{"compound": "MnPtCoSn", "space_group": "F-43m", "method": "r²SCAN", "net magnetic moment μ [μ_B/atom]": 1.50}
{"compound": "LiCo2IO6", "space_group": "R3", "system": "(10-10) in-plane biaxial strain of +1.5%", "method": "GGA-PBEsol", "calculated direct gap Eg,dir [eV]": 0.485}